DFT results

crystal & system & functional & remark & result \\
\hline
clean (110) surface of tungsten & MoCl5 adsorbed on a full inhibitor layer of butylphosphonic acid (bound by BuPO3H2 → PC4H10O3* + ½ H2; 5.4 per nm²), surface cell area 1.48 nm² & transition-state theory on rev-vdW-DF2//r2SCAN+rVV10 & not checked against measurements; each molecule is taken to wait as the bound ion; the adsorbed precursor is ionized, so this holds only at about one per cell; with estimated vibrations & Arrhenius activation energy for molecular desorption (400 °C) 1.57 eV; base-10 logarithm of the rate constant for desorption of the intact molecule in s⁻¹ at 250 °C 1.7; base-10 logarithm of the rate constant for desorption of the intact molecule in s⁻¹ at 400 °C 5.1; base-10 logarithm of the rate constant for desorption of the intact molecule in s⁻¹ at 550 °C 7.2 \\
polar Pca2₁ phase of HfO2 with 6.25 cat.% Ce & (001) film, -1% biaxial strain, Hf30Ce2O64 SQS cell, homogeneous polarization switching via Pbcm with O crossing the cation planes & r2SCAN+rVV10 & not checked against measurements & polarisation switching barrier 157.5 meV per formula unit; energy of the switched state relative to the initial state, with the dopant sites unchanged -0.1 meV per formula unit; spontaneous polarisation along c, taken as half the switched charge 68.9 μC/cm² \\
reaction Ru(tmm)(CO)3(g) + 4 HCOOH(g) → Ru(s) + 11 CO(g) + 7 H2(g) & tmm: trimethylenemethane & RPBE//rev-vdW-DF2 & this method missed its lab check, putting depositions too far uphill & reaction energy (electronic) 10.56 eV; reaction free energy at 200 °C with each gas at 1 bar -0.01 eV; reaction free energy at 300 °C with each gas at 1 bar -1.80 eV; reaction free energy at 400 °C with each gas at 1 bar -3.61 eV \\
amorphous In-Ga-Zn oxide (In:Ga:Zn = 1:3:2) & O atom (bonded to 1 In, 1 Ga and 2 Zn; 2.56 Å from the defect) at interstitial H (charge -1; as H on metal; nearest metals Zn at 1.6 Å, Ga at 2.2 Å, Zn at 2.7 Å, Ga at 2.9 Å and In at 3.0 Å) & HSE06 on r2SCAN geometries & such values missed their lab check; a learned potential made the glass; usually not the lowest form at this charge; the sign means little, as η is near 1 & C_Q(¹⁷O) -2.56 MHz \\
a-Ga-Zn-O (cation ratio Ga:Zn = 2:1) & O atom (bonded to 3 Ga; 2.94 Å from the defect) at interstitial H (charge -1; as a hydroxyl; nearest metals Ga at 2.4 Å, Zn at 2.4 Å, Ga at 2.7 Å, Ga at 2.9 Å and Ga at 2.9 Å) & r2SCAN & such values missed their lab check; a learned potential made the glass; metals trap two of the electrons, and in HSE06 such forms are almost never as stable as charge +1; includes a lasting rearrangement of the glass & C_Q(¹⁷O) 4.70 MHz; electric-field-gradient (EFG) asymmetry η 0.25 \\
O in place of one Al atom 4.9 Å below the Al/Sc-terminated Al3Sc(111) surface & O relaxes off the site & rev-vdW-DF2 & - & signed vertical distance of O above the clean slab's top atoms -3.59 Å; off-center displacement of O 2.25 Å; O–Al NN distance 1.96 Å; O–Sc NN distance 2.14 Å; q_Bader(O) -1.77 e; largest host-lattice atomic displacement u_max 0.17 Å \\
hydrogen-covered silicon (001)-2×1 surface with its in-plane lattice parameter changed by −1.5% & reaction Sn (second layer) + Si (top layer) → Sn (top layer) + Si (second layer) (direct exchange between the top two layers; the two bonded atoms swap places directly, with no adatom or vacancy to help), 2.29 nm² supercell & r2SCAN+rVV10 & - & change in activation barrier due to zero-point energy -0.08 eV; zero-point energy correction to the reaction energy -0.03 eV \\
bare α-Al2O3(0001) & surface Al atom (bonded to 3 O, and to C of the adsorbate; 0.6 Å above the adsorbate-free surface's top heavy atom) beside reacted GaEt3 (split into C4H10Ga (on Al and O) and C2H5 (on Al)), coverage 0.73 per nm² & r2SCAN on r2SCAN+rVV10 geometries & other products may be lower & ground-state Bader charge of Al 2.43 e; Bader charge of Al with the core hole (hole charge included) 2.76 e \\
5-cation-layer free-standing (111) slab of cubic P-43m HfO2 & pristine surface, fixed symmetry & one-shot HSE06 on r2SCAN+rVV10 orbitals and geometries & not checked against measurements; keeps its phase only while its symmetry is held; the k-mesh can miss a band edge & E_vac − E_CBM(bulk) at the surface with the higher vacuum level 2.34 eV; electron affinity E_vac − EC (bulk EC, lower of the two faces' vacuum levels) 2.29 eV \\
reactant complex of the gas-phase silylation Ni(tmeda)Cl2 + Si2H6 → Ni(tmeda)(SiH3)Cl + SiH3Cl & triplet; tmeda: tetramethylethylenediamine & ωB97X-V & - & Ni-Cl bond length (bond that breaks during the reaction) 2.26 Å; Ni–Cl Mayer BO (bond cleaved in the reaction) 0.76; d(Si–Si) of the breaking bond 2.35 Å; Mayer bond order of the Si-Si bond cleaved in the reaction 0.93; d(Ni–Si) for the bond formed by the reaction 3.27 Å; Ni-Si Mayer bond order (bond formed by the reaction) 0.08 \\
reduced-density amorphous InGaZnO4 (ρ = 5.24 g cm⁻³) & O atom (neighbours Zn at 1.87 Å (which has 3 O), Zn at 1.98 Å (4 O), Zn at 2.08 Å (4 O), In at 2.20 Å (3 O); 2.55 Å from the defect) at an O vacancy (charge 0; the missing O was bonded to 3 In and 1 Zn; nearest metals In at 1.5 Å, In at 2.0 Å, Zn at 2.8 Å, In at 2.8 Å and In at 3.3 Å), broadening of 1 eV, energy axis shifted so the ZnO peak matches experiment & r2SCAN with a full core hole & such values missed their lab check; a learned potential made the glass & photon energy at which the O K-edge absorption cross section first reaches 0.25 Mb 531.90 eV; centre of gravity of the oxygen K-edge X-ray absorption spectrum over 528–548 eV 538.32 eV; E_peak (O K-edge XAS, peak 1 of 4) 533.7 eV; O K-edge NEXAFS peak energy (2nd peak out of 4) 535.5 eV; E_peak (O K-edge absorption, peak 3 of 4) 541.0 eV; oxygen K-edge absorption peak energy (4th of 4 peaks) 543.4 eV \\
elementary step Si3H8* + * → SiH3SiHSiH3* + H* on tetragonal MoSi2(112) with Si termination & - & RPBE//rev-vdW-DF2 & the reactant is unbound in this method, so this means little & reaction barrier measured from the adsorbed reactant 0.43 eV \\
gas-phase reaction Si2Cl6 + NH3 → SiCl3(NH2) + SiHCl3 & - & r2SCAN-D4//PBE0-D3(BJ) & not checked against measurements & ΔH_298K for the reaction -70.2 kJ/mol \\
amorphous In-Ga-Zn oxide (In:Ga:Zn = 1:3:6) & O atom (neighbours Ga at 1.84 Å (which has 4 O), Ga at 1.87 Å (4 O), In at 2.09 Å (5 O)), defect-free, quenched sample 2 & LAK ΔSCF on r2SCAN geometries & not checked against measurements; a learned potential made the glass & O 1s XPS binding energy shift vs. the mean over O atoms in the defect-free film 0.72 eV \\
two-atom system of uncharged In and Ta in free space & lowest electronic state found, classical scattering, repulsive part of the potential, vs. center-of-mass energy & scalar-relativistic Hartree-Fock & not checked against measurements & momentum transfer cross-section σmt at a collision energy of 100 eV 5.57 Å²; momentum transfer cross-section σmt at a collision energy of 300 eV 3.53 Å²; momentum transfer cross-section σmt at a collision energy of 1000 eV 2.03 Å²; momentum transfer cross-section σmt at a collision energy of 3000 eV 1.14 Å² \\
diamond cubic silicon & C_Si-H_i pair, charge 0, C3v symmetry, local vibrational mode: the 4th highest of 4 & r2SCAN & - & KE(defect C)/KE(mode) 0.48; fraction of the mode's kinetic energy on a Si atom 1.97 Å from the defect's C atom (largest fraction among 3 such atoms) 0.11; 2nd highest kinetic energy distribution (KED) fraction among the 3 silicon atoms 1.97 Å from the defect's carbon 0.11; mode KE fraction on one Si at 1.97 Å from defect C (3rd highest of 3 values) 0.11; KE(defect H)/KE(mode) 0.04; angle of the mode eigenvector to a ⟨111⟩ axis at the defect's carbon atom 1 deg \\